Computed values

When Sn substituting for Pb in LiZrRhPb [F-43m] (1 in 8) is calculated with AM05, the calculated widest gap near the Fermi level is 1.212 eV and the calculated gap between filled and empty levels is 1.212 eV. When a substitutional Mn impurity at the Ir site in CeIrIn5 [P4/mmm, no. 123] (1/4 substitution) is calculated with PET-OMat-S (machine-learned potential), the substitution energy is 1.45 eV. When GdRuO4 [P2_1/c, no. 14] is calculated with MS-B86bl (remark: not the ground state), the magnetic moment is 1.25 μB/atom. We ran LDA on the (010) facet of Ca3Al2Si2 [Immm, no. 71] (t_film = 6.7 Å) (remark: doubtful: it includes the strain energy of another functional's geometry) and found that its surface energy is 1.05 J/m2. When a neutral missing Al atom (next to 9 Al and 3 W) in WAl5 [P-1, no. 2] (in the tungsten-rich limit, using a cell of 36 atoms) is calculated with r2SCAN, the formation energy is 1.06 eV. We ran r2SCAN+SOC on neutral antisite Ga on the Hf sublattice (14-fold site) in Hf6CuGa2 [P-62m, no. 189] (27-atom supercell, referenced to the pure elements) and found that its formation energy is -0.24 eV. When the (10-11) facet of indium(III) telluride [R-3c, no. 167] (t_film = 12.2 Å) is calculated with PBEsol, the ionization potential is 4.93 eV. We ran HSE06 on Rh4Ni3PtGe4 [P-43m, no. 215] and found that its calculated band gap is 0.00 eV.